Simulation summary

## aqueous-phase attack of the HF₂⁻ ion that cleaves the Si–N bond of SiF₃-NHSiH₃ (a cluster representing silicon nitride), associative pathway, 2 additional explicit waters, etchant concentration 1 mol/L
ωB97M-V/SMD//B3LYP-D4 results
remark: this method missed its lab check
ΔG of the product complex vs. separated reactants (25 °C): -73.4 kJ/mol

## clean Rh(111), Cl atom (bonded to Mo, and to Rh of the surface; one of 2 alike) of intact adsorbed MoCl5, surface coverage 1.01 nm⁻²
PBEsol ΔSCF on r2SCAN+rVV10 geometries results
remark: its lab check passed, but had no case like this; includes a rearrangement of the slab
Cl 2p3/2 core-level binding energy (CLBE, Fermi-level reference, aligned to one measured peak): 198.50 eV

## baddeleyite (ZrO₂), S_O center, charge +1, spin 1/2, on the O site with 3 Zr at a mean 2.09 Å, about C1 symmetry, nucleus: S with 2 O at 2.34 to 2.60 Å and 4 Zr at 2.45 to 2.94 Å, part of the defect and with the most spin
DFT-HSE06 results
remark: this charge is never the stable one; the isotropic part lacks core polarization
isotropic hyperfine parameter a for ³³S: 28.0 MHz
³³S axial hyperfine coupling constant b (where A∥ = a + 2b): 58.7 MHz

## β-Ga₂O₃ (space group C2/m), F_O-V_Ga pair, charge -1, spin 1/2, on the Ga site with 4 O at a mean 1.84 Å and the O site with 3 Ga at a mean 1.91 Å, about Cs symmetry, nucleus: F with 2 Ga at 1.95 to 1.96 Å, part of the defect, 7.44 Å from the atom with the most spin
DFT-HSE06 results
remark: in a test radical the isotropic part was over 25% off the all-electron value
Fermi contact hyperfine constant for ¹⁹F: 0.31 MHz
axial component b of the fluorine-19 hyperfine interaction (A∥ = a_iso + 2b): -0.22 MHz

## amorphous Al2O3 with 7.2 F per nm², N atom (bonded to 2 C and Si, and to Al of the surface; N-C 1.50 Å, N-Si 1.82 Å, N-surface Al 2.10 Å) of intact adsorbed SiMe2(NMe2)2, coverage 0.90 per nm²
HSE06 ΔSCF on r2SCAN+rVV10 geometries results
remark: its lab check passed, but had no case like this; one small patch, and a learned potential made the glass; the surface is metastable, as it has a lower form
N 1s core ionization energy (relative to the vacuum level of the surface with no adsorbate, calibrated using one experimental peak): 406.71 eV

## single Nb-for-Al substitution in the terminating Al plane of NiAl(100)
rev-vdW-DF2 results
remark: this method missed its lab check on pure metals; the clean slab may be magnetic
substitution energy of Nb for Al relative to bulk Nb and bulk Al: 1.31 eV

## gaseous Co(CO)(NO)(py), name: carbonyl(nitrosyl)(pyridine)cobalt
binary-encounter-Bethe (BEB) theory on G0W0 levels//ωB97X-D3(BJ) results
remark: not checked against measurements; spin-contaminated
electron collisional ionisation rate coefficient in a Maxwellian plasma with kT_e = 2 eV: 1.1e-15 m³/s
electron collisional ionisation rate coefficient in a Maxwellian plasma with kT_e = 3 eV: 6.2e-15 m³/s
electron collisional ionisation rate coefficient in a Maxwellian plasma with kT_e = 5 eV: 3.3e-14 m³/s
electron collisional ionisation rate coefficient in a Maxwellian plasma with kT_e = 10 eV: 1.6e-13 m³/s

## atomic chlorine adsorbed on the Si-terminated (111) surface of NiSi₂ with 7.8 preadsorbed hydrogen atoms per nm², 1.15 nm² surface supercell
rev-vdW-DF2 results
total net Bader charge summed over the adsorbate atoms: -0.72 e
ΔΦ_ads: 0.14 eV
maximum harmonic vibrational wavenumber of the adsorbate: 312 cm^-1